## o-HfO2 in Pca2_1, aluminum substitutional on hafnium next to a titanium substitutional on hafnium, charge 0, spin 1/2, about C1 symmetry, nucleus: Hf with 7 O at 2.05 to 2.29 Å, 3.57 Å from the atom with the most spin
HSE06 hybrid DFT results
remark: a lower, rearranged state exists; the electron may be partly the host's own; the isotropic part lacks core polarization
isotropic ¹⁷⁷Hf hyperfine coupling a: -7.58 MHz
axial ¹⁷⁷Hf hyperfine coupling b (A∥ = a + 2b): 0.35 MHz